Relaxed structures from a DFT study of Cu substituting for Al at the coincidence interface of RuAl(110) with Ta-terminated WC-type TaN(0001)

They can include metastable forms and reference structures, such as a clean host or a free molecule. Learned potentials proposed many of the starting structures, and made any amorphous part.

A periodic cell (Al71CuN60Ru72Ta80), relaxed in r2SCAN with the first 64 atoms held:
284
Lattice="5.9655 8.4365 0 -11.931 8.4365 0 0.6049 -0.4314 24.0188" pbc="T T T"
Ru -0.198 3.877 0.05
Ru 2.674 3.873 0.046
Ru -9.371 7.977 0.029
Ru 2.785 8.096 0.05
Ru 5.657 8.091 0.046
Ru -6.388 12.195 0.029
Ru -3.021 3.96 0.136
Ru -6.536 7.944 0.085
Ru -0.039 8.178 0.136
Ru -3.553 12.163 0.085
Al -7.869 5.762 0.229
Al -4.887 9.981 0.229
Al 1.196 1.733 0.281
Al -4.742 5.963 0.293
Al 4.179 5.951 0.281
Al -1.648 6.105 0.28
Al -1.759 10.181 0.293
Al 1.334 10.323 0.28
Al -1.744 1.773 0.514
Al 1.239 5.992 0.514
Al -7.832 10.123 0.498
Al -4.849 14.341 0.498
N -7.121 5.087 20.329
N -4.138 9.305 20.329
N 0.288 2.91 20.411
N 2.993 4.179 20.408
N -2.124 4.574 20.388
N 0.577 5.854 20.417
N -4.454 6.329 20.361
N -9.497 6.762 20.38
N 3.271 7.128 20.411
N -1.829 7.568 20.38
N -6.803 8.029 20.374
N 5.976 8.397 20.408
N 0.858 8.792 20.388
N -9.223 9.69 20.395
N 3.56 10.072 20.417
N -1.472 10.547 20.361
N -6.514 10.981 20.38
N 1.154 11.786 20.38
N -3.82 12.247 20.374
N -6.24 13.908 20.395
Ta -5.48 4.962 21.841
Ta -7.744 6.663 21.811
Ta -5.074 7.925 21.828
Ta -2.498 9.18 21.841
Ta -4.761 10.881 21.811
Ta -2.091 12.143 21.828
Ta -0.699 1.495 21.908
Ta 2.005 2.802 21.868
Ta -3.192 3.158 21.86
Ta -0.463 4.375 21.855
Ta 2.284 5.713 21.908
Ta -2.798 6.119 21.855
Ta 4.987 7.02 21.868
Ta -0.21 7.376 21.86
Ta -10.173 8.265 21.854
Ta 2.52 8.593 21.855
Ta -7.499 9.578 21.879
Ta 0.185 10.337 21.855
Ta -7.19 12.484 21.854
Ta -4.517 13.796 21.879
Ru -2.602 7.623 24.012
Ru 0.381 11.841 24.012
Al -4.738 3.884 2.291
Ru -6.281 5.935 2.283
Ru -3.242 5.975 2.321
Al -10.756 8.02 2.334
Al -4.774 8.026 2.27
Al -1.755 8.102 2.291
Ru -6.262 10.12 2.337
Ru -3.298 10.154 2.284
Ru -0.259 10.194 2.322
Al -7.772 12.238 2.334
Al -1.791 12.244 2.272
Ru -3.28 14.338 2.335
Ru -0.245 1.743 2.413
Al -1.72 3.865 2.392
Al 1.21 3.882 2.359
Ru -0.287 5.992 2.387
Ru 2.739 5.961 2.412
Al -7.816 8.033 2.362
Al 1.263 8.084 2.393
Al 4.193 8.1 2.358
Ru -9.308 10.166 2.392
Ru 2.695 10.21 2.388
Al -4.831 12.251 2.365
Ru -6.325 14.384 2.391
Al -7.751 5.935 4.446
Al -4.765 5.948 4.433
Ru -9.262 8.05 4.436
Ru -6.252 8.039 4.411
Ru -3.268 8.055 4.415
Al -1.782 10.166 4.437
Ru -6.277 12.266 4.437
Ru -3.265 12.259 4.416
Ru -0.287 12.275 4.417
Al 1.191 1.745 4.539
Al -1.778 1.752 4.52
Ru 2.694 3.848 4.461
Ru -3.268 3.856 4.458
Ru -0.289 3.865 4.486
Al -1.779 5.966 4.503
Al 1.209 5.971 4.515
Al 4.175 5.963 4.54
Ru -0.285 8.078 4.458
Ru 2.696 8.085 4.486
Ru 5.675 8.066 4.462
Al -7.75 10.153 4.463
Al -4.765 10.152 4.451
Al 1.202 10.185 4.509
Al -4.768 14.371 4.463
Ru -6.268 5.933 6.549
Al -4.767 8.045 6.527
Al -7.749 8.05 6.487
Al -4.765 12.267 6.491
Al -1.775 12.264 6.543
Ru -0.297 1.758 6.625
Al -4.764 3.834 6.558
Al -1.795 3.857 6.618
Al 1.204 3.86 6.568
Ru -3.28 5.942 6.589
Ru -0.285 5.965 6.63
Ru 2.687 5.977 6.626
Al -10.723 8.075 6.553
Al -1.781 8.052 6.554
Al 1.194 8.078 6.612
Al 4.184 8.08 6.572
Ru -9.218 10.181 6.583
Ru -6.258 10.158 6.567
Ru -3.279 10.152 6.557
Ru -0.297 10.166 6.601
Ru 2.693 10.187 6.643
Al -7.739 12.293 6.553
Ru -6.235 14.4 6.584
Ru -3.275 14.376 6.564
Al -4.838 5.938 8.633
Ru -9.182 8.056 8.629
Ru -6.319 8.054 8.623
Al -1.85 10.151 8.645
Ru -6.2 12.278 8.631
Ru -3.329 12.268 8.628
Al 1.27 1.755 8.665
Ru -0.261 3.879 8.723
Ru 2.697 3.884 8.669
Al -7.756 5.902 8.669
Al -1.795 5.922 8.747
Al 4.252 5.975 8.667
Ru -3.278 8.014 8.672
Ru 2.721 8.097 8.732
Ru 5.679 8.102 8.67
Al -4.777 10.128 8.676
Al -7.73 10.207 8.689
Ru -0.258 12.233 8.701
Al -4.744 14.422 8.69
Al -1.761 1.789 8.77
Ru -3.318 3.848 8.778
Al 1.223 6.004 8.767
Ru -0.323 8.058 8.753
Al 1.184 10.151 8.797
Al -4.841 8.015 10.515
Al -10.682 8.102 10.528
Al -1.845 12.236 10.518
Al -7.702 12.323 10.53
Al -1.751 3.867 10.75
Al -7.737 8.06 10.743
Al -4.754 12.281 10.742
Al 1.339 3.996 10.769
Al -1.915 7.854 10.793
Al 1.216 8.094 10.753
Al 4.322 8.218 10.77
Ru -0.035 1.855 10.914
Ru -3.581 5.815 10.92
Ru 2.943 6.078 10.916
Ru -0.61 10.055 10.934
Cu -4.908 3.64 10.968
Ru -6.376 5.85 10.98
Ru -0.211 5.948 11.045
Ru -3.412 10.081 10.994
Ru -9.142 10.203 10.991
Ru -6.269 10.202 10.98
Ru -6.158 14.423 10.992
Ru -3.28 14.418 10.98
Ru 2.772 10.177 11.065
Ta -5.12 7.89 13.148
Ta -0.808 1.473 13.209
Ta 1.923 2.692 13.21
Ta -3.083 3.264 13.204
Ta -0.41 4.421 13.206
Ta -5.368 4.973 13.201
Ta 2.179 5.685 13.211
Ta -2.694 6.219 13.19
Ta -7.779 6.587 13.179
Ta 4.906 6.909 13.211
Ta -0.107 7.482 13.211
Ta -10.246 8.252 13.15
Ta 2.576 8.641 13.202
Ta -2.374 9.183 13.221
Ta -7.543 9.56 13.178
Ta 0.285 10.431 13.198
Ta -4.806 10.806 13.18
Ta -2.129 12.105 13.151
Ta -7.263 12.471 13.151
Ta -4.558 13.78 13.177
N -7.111 5.077 14.644
N -4.417 6.335 14.646
N -6.836 8.013 14.64
N -4.129 9.296 14.644
N -9.256 9.667 14.648
N -6.551 10.938 14.638
N -3.853 12.23 14.638
N -6.273 13.885 14.648
N -3.567 15.156 14.636
N 0.261 2.881 14.68
N -4.739 3.385 14.699
N 2.963 4.168 14.652
N -2.069 4.627 14.687
N 0.556 5.868 14.683
N 3.244 7.099 14.68
N -1.755 7.603 14.705
N 5.946 8.387 14.65
N 0.913 8.843 14.688
N 3.539 10.086 14.682
N -1.436 10.554 14.653
Ta -0.707 1.501 16.098
Ta 1.98 2.774 16.088
Ta -3.074 3.214 16.097
Ta -0.401 4.46 16.1
Ta -5.444 4.923 16.079
Ta 2.276 5.719 16.098
Ta -2.763 6.18 16.088
Ta -7.837 6.607 16.063
Ta 4.963 6.993 16.087
Ta -0.09 7.432 16.1
Ta -5.145 7.879 16.053
Ta -10.244 8.264 16.062
Ta 2.582 8.678 16.099
Ta -2.462 9.141 16.084
Ta -7.549 9.545 16.07
Ta 0.221 10.399 16.089
Ta -4.855 10.825 16.063
Ta -2.163 12.097 16.054
Ta -7.261 12.482 16.063
Ta -4.565 13.763 16.069
N 0.293 2.909 17.541
N 2.985 4.185 17.533
N -2.085 4.612 17.535
N -7.141 5.06 17.501
N 0.596 5.866 17.543
N -4.458 6.327 17.511
N 3.276 7.128 17.541
N -1.781 7.577 17.529
N -6.839 8.016 17.505
N 5.968 8.403 17.532
N 0.898 8.83 17.536
N -4.16 9.278 17.503
N -9.238 9.676 17.521
N 3.579 10.085 17.542
N -1.475 10.546 17.513
N -6.553 10.955 17.511
N 1.202 11.796 17.527
N -3.856 12.235 17.505
N -6.254 13.894 17.521
N -3.57 15.173 17.51
Ta -7.832 6.615 18.939
Ta -5.145 7.88 18.941
Ta -4.849 10.834 18.939
Ta -2.162 12.098 18.941
Ta -0.702 1.505 18.996
Ta 1.991 2.781 18.976
Ta -3.089 3.194 18.976
Ta -0.406 4.459 18.982
Ta -5.452 4.918 18.951
Ta 2.281 5.723 18.996
Ta -2.78 6.161 18.964
Ta 4.974 6.999 18.976
Ta -0.106 7.412 18.976
Ta -10.229 8.283 18.964
Ta 2.577 8.677 18.982
Ta -2.469 9.136 18.953
Ta -7.535 9.561 18.968
Ta 0.203 10.38 18.965
Ta -7.246 12.501 18.964
Ta -4.552 13.78 18.967

A periodic cell (Al71CuN60Ru72Ta80), relaxed in r2SCAN with the first 64 atoms held:
284
Lattice="5.9655 8.4365 0 -11.931 8.4365 0 0.6049 -0.4314 24.0188" pbc="T T T"
Ru -0.198 3.877 0.05
Ru 2.674 3.873 0.046
Ru -9.371 7.977 0.029
Ru 2.785 8.096 0.05
Ru 5.657 8.091 0.046
Ru -6.388 12.195 0.029
Ru -3.021 3.96 0.136
Ru -6.536 7.944 0.085
Ru -0.039 8.178 0.136
Ru -3.553 12.163 0.085
Al -7.869 5.762 0.229
Al -4.887 9.981 0.229
Al 1.196 1.733 0.281
Al -4.742 5.963 0.293
Al 4.179 5.951 0.281
Al -1.648 6.105 0.28
Al -1.759 10.181 0.293
Al 1.334 10.323 0.28
Al -1.744 1.773 0.514
Al 1.239 5.992 0.514
Al -7.832 10.123 0.498
Al -4.849 14.341 0.498
N -7.121 5.087 20.329
N -4.138 9.305 20.329
N 0.288 2.91 20.411
N 2.993 4.179 20.408
N -2.124 4.574 20.388
N 0.577 5.854 20.417
N -4.454 6.329 20.361
N -9.497 6.762 20.38
N 3.271 7.128 20.411
N -1.829 7.568 20.38
N -6.803 8.029 20.374
N 5.976 8.397 20.408
N 0.858 8.792 20.388
N -9.223 9.69 20.395
N 3.56 10.072 20.417
N -1.472 10.547 20.361
N -6.514 10.981 20.38
N 1.154 11.786 20.38
N -3.82 12.247 20.374
N -6.24 13.908 20.395
Ta -5.48 4.962 21.841
Ta -7.744 6.663 21.811
Ta -5.074 7.925 21.828
Ta -2.498 9.18 21.841
Ta -4.761 10.881 21.811
Ta -2.091 12.143 21.828
Ta -0.699 1.495 21.908
Ta 2.005 2.802 21.868
Ta -3.192 3.158 21.86
Ta -0.463 4.375 21.855
Ta 2.284 5.713 21.908
Ta -2.798 6.119 21.855
Ta 4.987 7.02 21.868
Ta -0.21 7.376 21.86
Ta -10.173 8.265 21.854
Ta 2.52 8.593 21.855
Ta -7.499 9.578 21.879
Ta 0.185 10.337 21.855
Ta -7.19 12.484 21.854
Ta -4.517 13.796 21.879
Ru -2.602 7.623 24.012
Ru 0.381 11.841 24.012
Al -4.739 3.883 2.292
Ru -6.281 5.934 2.283
Ru -3.243 5.975 2.321
Al -10.757 8.02 2.334
Al -4.776 8.025 2.269
Al -1.757 8.101 2.291
Ru -6.264 10.119 2.337
Ru -3.299 10.153 2.283
Ru -0.26 10.193 2.321
Al -7.776 12.237 2.337
Al -1.792 12.243 2.272
Ru -3.281 14.338 2.336
Ru -0.245 1.743 2.413
Al -1.721 3.865 2.393
Al 1.209 3.882 2.36
Ru -0.289 5.991 2.388
Ru 2.739 5.96 2.413
Al -7.818 8.032 2.362
Al 1.262 8.083 2.391
Al 4.193 8.1 2.359
Ru -9.309 10.166 2.391
Ru 2.695 10.21 2.388
Al -4.835 12.25 2.362
Ru -6.327 14.384 2.392
Al -7.75 5.935 4.448
Al -4.767 5.947 4.435
Ru -9.264 8.05 4.437
Ru -6.253 8.041 4.411
Ru -3.273 8.054 4.415
Al -4.767 10.154 4.448
Al -1.786 10.165 4.433
Ru -6.281 12.268 4.436
Ru -3.27 12.26 4.411
Ru -0.287 12.274 4.417
Al -1.776 1.75 4.518
Al 1.191 1.747 4.541
Ru 2.688 3.85 4.467
Ru -3.269 3.856 4.459
Ru -0.29 3.865 4.487
Al -1.784 5.966 4.507
Al 1.206 5.968 4.517
Al 4.174 5.965 4.541
Ru -0.287 8.071 4.457
Ru 2.693 8.085 4.484
Ru 5.676 8.07 4.463
Al -7.755 10.155 4.463
Al 1.198 10.184 4.505
Al -4.771 14.373 4.463
Al -4.771 8.045 6.527
Al -7.753 8.052 6.488
Al -4.77 12.27 6.488
Al -1.79 12.264 6.526
Ru -0.296 1.762 6.628
Al -4.758 3.831 6.566
Al -1.789 3.857 6.617
Al 1.187 3.862 6.589
Ru -6.266 5.932 6.555
Ru -3.285 5.94 6.597
Ru -0.29 5.963 6.634
Ru 2.684 5.976 6.627
Al -1.785 8.049 6.553
Al -10.726 8.078 6.555
Al 1.192 8.076 6.605
Al 4.184 8.081 6.569
Ru -9.223 10.185 6.588
Ru -6.26 10.159 6.564
Ru -3.284 10.15 6.555
Ru -0.304 10.162 6.591
Ru 2.693 10.185 6.629
Al -7.741 12.296 6.554
Ru -6.237 14.403 6.586
Ru -3.277 14.379 6.564
Al -4.838 5.919 8.649
Ru -6.323 8.047 8.621
Ru -9.189 8.063 8.63
Al -1.858 10.141 8.649
Ru -6.205 12.278 8.63
Ru -3.338 12.267 8.622
Al 1.26 1.763 8.672
Ru 2.694 3.883 8.671
Al -7.766 5.908 8.674
Al 4.251 5.975 8.668
Ru -3.283 8.011 8.668
Ru -0.32 8.056 8.744
Ru 2.719 8.093 8.723
Ru 5.678 8.102 8.671
Al -4.782 10.126 8.674
Al 1.183 10.146 8.747
Al -7.729 10.206 8.689
Ru -0.3 12.229 8.666
Al -4.747 14.425 8.69
Al -1.762 1.783 8.772
Ru -3.284 3.838 8.775
Ru -0.293 3.877 8.769
Al -1.8 5.921 8.777
Al 1.221 5.996 8.764
Al -4.849 8.02 10.509
Al -10.691 8.117 10.531
Al -1.864 12.237 10.512
Al -7.702 12.328 10.53
Al -7.744 8.062 10.743
Al 1.224 8.101 10.741
Al -4.759 12.28 10.742
Al -4.9 3.648 10.79
Al 1.351 4.012 10.779
Al -1.914 7.864 10.79
Al 4.326 8.231 10.774
Ru -0.047 1.894 10.925
Cu -1.785 3.915 10.908
Ru -3.581 5.839 10.94
Ru 2.952 6.091 10.919
Ru -0.583 10.06 10.933
Ru -6.39 5.867 10.986
Ru -3.404 10.082 10.988
Ru -9.143 10.205 10.986
Ru -6.27 10.2 10.98
Ru 2.758 10.177 11.033
Ru -6.155 14.427 10.991
Ru -3.287 14.421 10.98
Ru -0.188 5.972 11.054
Ta -5.107 7.896 13.146
Ta -2.124 12.111 13.149
Ta -0.8 1.456 13.21
Ta 1.924 2.691 13.209
Ta -3.088 3.253 13.197
Ta -0.42 4.399 13.186
Ta -5.355 4.973 13.222
Ta 2.167 5.684 13.208
Ta -2.684 6.225 13.203
Ta -7.786 6.584 13.182
Ta 4.902 6.91 13.209
Ta -0.105 7.474 13.2
Ta -10.244 8.251 13.151
Ta 2.569 8.644 13.198
Ta -2.373 9.188 13.221
Ta -7.54 9.562 13.177
Ta 0.305 10.445 13.206
Ta -4.803 10.807 13.181
Ta -7.264 12.472 13.151
Ta -4.559 13.779 13.177
N -7.108 5.08 14.647
N -6.832 8.013 14.637
N -4.125 9.298 14.646
N -9.255 9.666 14.648
N -6.549 10.938 14.638
N -3.85 12.231 14.638
N -6.273 13.884 14.648
N -3.566 15.156 14.638
N 0.261 2.879 14.676
N -4.734 3.389 14.706
N 2.962 4.168 14.65
N -2.067 4.623 14.681
N 0.557 5.867 14.68
N -4.414 6.337 14.651
N 3.242 7.099 14.677
N -1.752 7.607 14.707
N 5.948 8.382 14.656
N 0.915 8.844 14.689
N 3.539 10.084 14.68
N -1.431 10.557 14.653
Ta -0.706 1.499 16.097
Ta 1.98 2.774 16.086
Ta -3.071 3.213 16.096
Ta -0.4 4.459 16.093
Ta -5.442 4.924 16.085
Ta 2.276 5.718 16.096
Ta -2.76 6.18 16.09
Ta -7.835 6.608 16.064
Ta 4.962 6.992 16.087
Ta -0.089 7.432 16.098
Ta -5.143 7.88 16.053
Ta -10.243 8.264 16.063
Ta 2.583 8.678 16.098
Ta -2.46 9.143 16.085
Ta -7.547 9.545 16.069
Ta 0.222 10.399 16.092
Ta -4.853 10.826 16.064
Ta -2.16 12.098 16.054
Ta -7.261 12.482 16.062
Ta -4.565 13.763 16.069
N 0.294 2.909 17.54
N 2.985 4.185 17.532
N -2.083 4.611 17.534
N -7.141 5.061 17.503
N 0.596 5.866 17.541
N -4.456 6.328 17.513
N 3.276 7.127 17.54
N -1.779 7.578 17.53
N -6.838 8.017 17.505
N 5.968 8.402 17.533
N 0.899 8.83 17.536
N -4.158 9.279 17.503
N -9.236 9.676 17.521
N 3.58 10.084 17.542
N -1.474 10.546 17.514
N -6.552 10.955 17.51
N 1.204 11.796 17.53
N -3.855 12.235 17.505
N -6.254 13.894 17.521
N -3.569 15.173 17.511
Ta -7.831 6.615 18.939
Ta -5.144 7.88 18.942
Ta -4.848 10.834 18.939
Ta -2.162 12.099 18.942
Ta -0.701 1.505 18.995
Ta 1.992 2.781 18.975
Ta -3.088 3.194 18.976
Ta -0.405 4.459 18.98
Ta -5.451 4.918 18.953
Ta 2.281 5.723 18.995
Ta -2.779 6.161 18.965
Ta 4.974 6.999 18.975
Ta -0.106 7.412 18.976
Ta -10.229 8.283 18.964
Ta 2.577 8.677 18.981
Ta -2.468 9.137 18.953
Ta -7.534 9.562 18.967
Ta 0.203 10.38 18.965
Ta -7.246 12.501 18.963
Ta -4.552 13.78 18.967

A periodic cell (Al71CuN60Ru72Ta80), relaxed in r2SCAN with the first 64 atoms held:
284
Lattice="5.9655 8.4365 0 -11.931 8.4365 0 0.6049 -0.4314 24.0188" pbc="T T T"
Ru -0.198 3.877 0.05
Ru 2.674 3.873 0.046
Ru -9.371 7.977 0.029
Ru 2.785 8.096 0.05
Ru 5.657 8.091 0.046
Ru -6.388 12.195 0.029
Ru -3.021 3.96 0.136
Ru -6.536 7.944 0.085
Ru -0.039 8.178 0.136
Ru -3.553 12.163 0.085
Al -7.869 5.762 0.229
Al -4.887 9.981 0.229
Al 1.196 1.733 0.281
Al -4.742 5.963 0.293
Al 4.179 5.951 0.281
Al -1.648 6.105 0.28
Al -1.759 10.181 0.293
Al 1.334 10.323 0.28
Al -1.744 1.773 0.514
Al 1.239 5.992 0.514
Al -7.832 10.123 0.498
Al -4.849 14.341 0.498
N -7.121 5.087 20.329
N -4.138 9.305 20.329
N 0.288 2.91 20.411
N 2.993 4.179 20.408
N -2.124 4.574 20.388
N 0.577 5.854 20.417
N -4.454 6.329 20.361
N -9.497 6.762 20.38
N 3.271 7.128 20.411
N -1.829 7.568 20.38
N -6.803 8.029 20.374
N 5.976 8.397 20.408
N 0.858 8.792 20.388
N -9.223 9.69 20.395
N 3.56 10.072 20.417
N -1.472 10.547 20.361
N -6.514 10.981 20.38
N 1.154 11.786 20.38
N -3.82 12.247 20.374
N -6.24 13.908 20.395
Ta -5.48 4.962 21.841
Ta -7.744 6.663 21.811
Ta -5.074 7.925 21.828
Ta -2.498 9.18 21.841
Ta -4.761 10.881 21.811
Ta -2.091 12.143 21.828
Ta -0.699 1.495 21.908
Ta 2.005 2.802 21.868
Ta -3.192 3.158 21.86
Ta -0.463 4.375 21.855
Ta 2.284 5.713 21.908
Ta -2.798 6.119 21.855
Ta 4.987 7.02 21.868
Ta -0.21 7.376 21.86
Ta -10.173 8.265 21.854
Ta 2.52 8.593 21.855
Ta -7.499 9.578 21.879
Ta 0.185 10.337 21.855
Ta -7.19 12.484 21.854
Ta -4.517 13.796 21.879
Ru -2.602 7.623 24.012
Ru 0.381 11.841 24.012
Al -4.737 3.883 2.291
Ru -6.28 5.934 2.283
Ru -3.24 5.974 2.321
Al -10.752 8.018 2.338
Al -4.774 8.024 2.268
Al -1.753 8.101 2.288
Ru -6.262 10.118 2.337
Ru -3.298 10.152 2.283
Ru -0.257 10.193 2.321
Al -7.771 12.237 2.335
Al -1.79 12.242 2.27
Ru -3.279 14.336 2.337
Ru -0.242 1.74 2.411
Al -1.717 3.864 2.391
Al 1.213 3.881 2.357
Ru -0.286 5.99 2.386
Ru 2.74 5.959 2.411
Al -7.816 8.032 2.362
Al 1.264 8.082 2.392
Al 4.196 8.099 2.358
Ru -9.307 10.164 2.392
Ru 2.696 10.209 2.387
Al -4.832 12.25 2.364
Ru -6.323 14.383 2.393
Al -7.745 5.934 4.45
Al -4.764 5.946 4.433
Ru -9.254 8.046 4.443
Ru -6.25 8.04 4.41
Ru -3.266 8.055 4.41
Al -4.764 10.153 4.449
Al -1.781 10.164 4.433
Ru -6.276 12.264 4.439
Ru -3.265 12.257 4.413
Ru -0.285 12.275 4.415
Al -1.772 1.747 4.514
Al 1.197 1.741 4.54
Ru 2.697 3.845 4.462
Ru -3.265 3.856 4.455
Ru -0.284 3.861 4.482
Al -1.779 5.964 4.505
Al 1.209 5.966 4.515
Al 4.179 5.96 4.54
Ru -0.285 8.072 4.456
Ru 2.698 8.08 4.482
Ru 5.681 8.063 4.462
Al -7.748 10.152 4.464
Al 1.203 10.182 4.504
Al -4.763 14.369 4.465
Al -4.763 3.828 6.55
Al -7.731 8.05 6.507
Al -4.767 8.045 6.514
Al -4.763 12.267 6.489
Al -1.781 12.262 6.527
Ru -0.291 1.753 6.623
Al -1.786 3.854 6.604
Al 1.206 3.856 6.57
Ru -6.26 5.933 6.557
Ru -3.283 5.944 6.593
Ru -0.286 5.961 6.63
Ru 2.689 5.971 6.622
Al -1.786 8.047 6.557
Al -10.713 8.074 6.559
Al 1.195 8.071 6.606
Al 4.19 8.074 6.569
Ru -3.28 10.148 6.554
Ru -9.21 10.179 6.587
Ru -6.253 10.156 6.567
Ru -0.301 10.158 6.591
Ru 2.699 10.178 6.627
Al -7.734 12.292 6.556
Ru -6.229 14.399 6.585
Ru -3.265 14.378 6.569
Ru -6.27 8.049 8.643
Ru -9.164 8.058 8.638
Al -1.858 10.133 8.649
Ru -6.196 12.279 8.631
Ru -3.327 12.274 8.617
Al 1.275 1.753 8.667
Ru -3.3 3.827 8.74
Ru -0.261 3.874 8.725
Ru 2.703 3.878 8.67
Al -7.743 5.915 8.682
Al -4.833 5.922 8.666
Al 4.256 5.973 8.665
Ru -3.302 8.011 8.664
Ru -0.326 8.048 8.745
Ru 2.723 8.089 8.725
Ru 5.689 8.099 8.671
Al -4.773 10.126 8.693
Al 1.188 10.131 8.748
Al -7.713 10.196 8.694
Ru -0.291 12.222 8.668
Al -4.736 14.426 8.691
Al -1.757 1.775 8.763
Al -1.807 5.923 8.754
Al 1.225 5.995 8.764
Al -10.674 8.107 10.53
Al -1.857 12.228 10.509
Al -7.697 12.327 10.529
Al -1.767 3.861 10.741
Cu -4.832 8.006 10.65
Al 1.219 8.077 10.743
Al -4.742 12.297 10.74
Al -4.886 3.633 10.788
Al 1.34 3.998 10.768
Al -1.945 7.865 10.788
Al -7.684 8.063 10.758
Al 4.325 8.215 10.768
Ru -0.037 1.859 10.914
Ru -3.564 5.817 10.938
Ru 2.947 6.076 10.915
Ru -0.568 10.046 10.924
Ru -6.372 5.84 11.011
Ru -0.223 5.949 11.042
Ru -3.398 10.104 10.982
Ru -9.135 10.2 10.99
Ru -6.253 10.225 10.991
Ru 2.761 10.157 11.04
Ru -6.152 14.43 10.99
Ru -3.273 14.43 10.979
Ta -5.127 7.886 13.124
Ta -2.128 12.112 13.144
Ta -7.264 12.474 13.149
Ta -0.805 1.467 13.21
Ta 1.92 2.692 13.209
Ta -3.093 3.258 13.208
Ta -0.414 4.423 13.202
Ta -5.368 4.957 13.224
Ta 2.177 5.685 13.21
Ta -2.697 6.224 13.202
Ta -7.791 6.589 13.187
Ta 4.902 6.912 13.21
Ta -0.113 7.481 13.206
Ta -10.251 8.256 13.152
Ta 2.568 8.64 13.205
Ta -2.389 9.186 13.217
Ta -7.543 9.567 13.18
Ta 0.292 10.436 13.206
Ta -4.807 10.81 13.174
Ta -4.559 13.782 13.178
N -7.112 5.079 14.649
N -4.424 6.343 14.647
N -6.833 8.014 14.637
N -4.137 9.29 14.639
N -9.258 9.669 14.649
N -6.551 10.94 14.637
N -3.851 12.234 14.638
N -6.274 13.887 14.649
N -3.569 15.158 14.64
N 0.258 2.882 14.678
N -4.737 3.385 14.71
N 2.961 4.169 14.651
N -2.072 4.625 14.688
N 0.552 5.869 14.681
N 3.241 7.099 14.68
N -1.757 7.606 14.706
N 5.943 8.387 14.653
N 0.91 8.844 14.69
N 3.536 10.085 14.683
N -1.437 10.555 14.651
Ta -0.708 1.501 16.098
Ta 1.978 2.775 16.087
Ta -3.074 3.214 16.1
Ta -0.402 4.46 16.098
Ta -5.446 4.924 16.086
Ta 2.274 5.719 16.098
Ta -2.765 6.181 16.089
Ta -7.838 6.609 16.065
Ta 4.961 6.993 16.088
Ta -0.092 7.433 16.099
Ta -5.147 7.88 16.052
Ta -10.245 8.266 16.063
Ta 2.58 8.678 16.1
Ta -2.465 9.143 16.081
Ta -7.549 9.546 16.069
Ta 0.218 10.399 16.092
Ta -4.855 10.826 16.061
Ta -2.164 12.098 16.053
Ta -7.262 12.484 16.062
Ta -4.566 13.764 16.069
N 0.292 2.91 17.541
N 2.984 4.185 17.532
N -2.086 4.612 17.536
N -7.143 5.061 17.503
N 0.595 5.867 17.542
N -4.459 6.328 17.513
N 3.275 7.128 17.541
N -1.782 7.578 17.529
N -6.84 8.018 17.505
N 5.967 8.404 17.533
N 0.897 8.83 17.537
N -4.16 9.28 17.501
N -9.238 9.677 17.521
N 3.578 10.085 17.543
N -1.477 10.546 17.513
N -6.553 10.956 17.51
N 1.201 11.796 17.53
N -3.857 12.235 17.505
N -6.255 13.895 17.521
N -3.571 15.174 17.511
Ta -7.832 6.616 18.94
Ta -5.145 7.881 18.941
Ta -4.849 10.834 18.938
Ta -2.163 12.099 18.941
Ta -0.702 1.505 18.996
Ta 1.991 2.781 18.976
Ta -3.089 3.194 18.977
Ta -0.406 4.459 18.982
Ta -5.452 4.918 18.953
Ta 2.281 5.724 18.996
Ta -2.781 6.162 18.965
Ta 4.974 6.999 18.976
Ta -0.107 7.412 18.976
Ta -10.229 8.283 18.964
Ta 2.576 8.677 18.982
Ta -2.47 9.137 18.952
Ta -7.535 9.562 18.968
Ta 0.202 10.38 18.965
Ta -7.246 12.501 18.963
Ta -4.552 13.78 18.968
